According to WC, SnGa8 (101) (No. 139) (8.0 Å film) (remark: doubtful) has a N(E) within ~0.2 eV of EF of 0.440 states/eV per atom. At the DFT-PBEsol level, CrSnAgSe3 (110) (No. 63) (10.8 Å film) shows a magnetic moment per atom of 0.50 μ_B/atom. According to DFT-PBEsol, BiCuYb (No. 186) (remark: doubtful) has a N(E) within ~0.2 eV of EF of 1.485 states/eV per atom. According to DFT-HSE06, CuCo2Ru (No. 119) has a magnetic moment per atom of 1.48 μ_B/atom. At the DFT-PBEsol level, NbW2Mo5 (I4/mmm) shows a V/N of 15.6 Å3/atom. At the r2SCAN+SOC level, Si substituting for Ru in RuO2 (Pa-3) (1 in 8) shows a N(E) within ~0.4 eV of EF of 0.556 states/eV per atom. According to DFT (LDA), the (100) surface of In5P4Sb (Imm2) (8.5 Å film) (remark: doubtful: it includes the strain energy of another functional's geometry) has a γ_surf of 0.72 J/m2. According to DFT-r2SCAN, Hf incorporated on the Zr sublattice (HfZr) (13-fold site) in ZnZr6N (No. 2) (1 in 18) has an energy of substitution of 0.05 eV. At the BEEF-vdW level, the (010) surface of LaCo2Zn5 (Immm) (3.6 Å film) (remark: doubtful: it includes the strain energy of another functional's geometry) shows a γ_surf of 1.08 J/m2. At the DFT-HSE06 level, the (010) surface of Ca2NiWO6 (P21/c) (8.3 Å film) shows a magnetic moment per atom of 0.20 μ_B/atom. At the rVV10 level, a two-dimensional structure of RhInF6 (No. 12) (2 layers) shows a calculated minimum direct energy gap of 1.520 eV. According to DFT-HSE06, the (110) surface of Ti2Pt2GaSb (I-42d) (10.7 Å film) has a conduction band minimum below the vacuum level of 4.06 eV. At the DFT-PBEsol level, AlAgAu4Mg2 (No. 166) shows a N(E) within ~0.4 eV of EF of 0.260 states/eV per atom. According to AM05, WPt3 (Pmmn) has a N(E) within ~0.2 eV of EF of 0.624 states/eV per atom. According to HSE12s, Ca2MoN3 (P-1) has a calculated largest Eg near the Fermi energy of 1.898 eV and a calculated E_LUMO − E_HOMO of 1.898 eV. At the DFT-r2SCAN level, MgLaCuGa2 (I-4m2) shows a N(E) within ~0.2 eV of EF of 0.425 states/eV per atom. According to DFT-PBEsol, Al2In3Ti3 (10-10) (No. 189) (12.8 Å film) has a γ_surf of 1.47 J/m2. At the optB88-vdW level, Cu2LiSi (110) (No. 225) (8.0 Å film) shows an electron work function of 3.98 eV. At the mTASK level, Sc3Se2S2 (No. 12) shows a N(E) within ~0.2 eV of EF of 0.266 states/eV per atom. According to DFT-r2SCAN, a neutral missing Hf atom (VHf) (site 2 of 2) in AlGa2NiRh2Hf3 (No. 8) (27-atom cell) has a N(E) within ~0.4 eV of EF of 0.549 states/eV per atom. At the DFT-r2SCAN level, PdCs2Te2 (No. 12) shows a V/N of 39.1 Å3/atom. At the r2SCAN+rVV10 level, orthorhombic ruthenium diboride (100) (8.6 Å film) (remark: doubtful: it includes the strain energy of another functional's geometry) shows a γ_surf of 3.00 J/m2. At the DFT-HSE06 level, a two-dimensional structure of NbInO3 (No. 148) (1 layer) shows a calculated minimum direct energy gap of 3.375 eV. According to optB88-vdW, Ba incorporated on the Y sublattice (BaY) in Sn2Ni2NbY (No. 160) (1 in 4) has a calculated largest Eg near the Fermi energy of 0.229 eV and a calculated E_LUMO − E_HOMO of 0.000 eV. At the DFT (LDA) level, a neutral missing Ga atom (VGa) (site 3 of 4) in Ga2InP2As (No. 156) (36-atom cell, from the pure elements) (remark: doubtful: it includes the strain energy of another functional's geometry) shows a formation energy E_f of 3.53 eV. According to r2SCAN+rVV10, Li substituting for Ag (13-fold site) in Pd2Ag7 (P-62m) (1 in 21) (remark: doubtful: it includes the strain energy of another functional's geometry) has an energy of substitution of -0.42 eV. According to OFR2, CuPbTe2 (No. 129) has a N(E) within ~0.4 eV of EF of 0.243 states/eV per atom. According to DFT-HSE06, a neutral missing Ni atom (Va_Ni) (next to 5 Si and 3 V) in Ni2VSi3 (No. 160) (24-atom cell, from the pure elements) (remark: doubtful: it includes the strain energy of another functional's geometry) has a formation energy E_f of 1.43 eV. At the r2SCANh level, Sn2RbCl5 (No. 69) shows a calculated largest Eg near the Fermi energy of 3.933 eV and a calculated E_LUMO − E_HOMO of 3.933 eV. According to DFT-r2SCAN, InTi4SiC2 (11-20) (No. 187) (4.6 Å film) has an average nearest-neighbour interatomic distance of 2.198 Å, a slab thickness d between the centres of the outermost atoms of 3.251 Å and a minimum nearest-neighbour distance of 1.985 Å. According to PET-OMat-S (machine-learned potential), Ti incorporated on the W sublattice (TiW) (next to 4 Mo and 4 W) in MoW2Nb (No. 216) (1 in 16) has an energy of substitution of -0.02 eV. At the DFT-PBEsol level, SrMg5Se5S (Cm) shows a V/N of 21.3 Å3/atom.